First-principles data

LaAt3, I_{At} defect (2-fold site) in a sheet, 1 in 24 / HSE06 / calculated widest band gap in the vicinity of the Fermi level: 2.707 eV / calculated energy of the lowest unoccupied state relative to the highest occupied state: 2.707 eV
RbTlS [P3m1], (11-20) surface, 10.7 Å film / HISS / calculated electronic band gap: 2.41 eV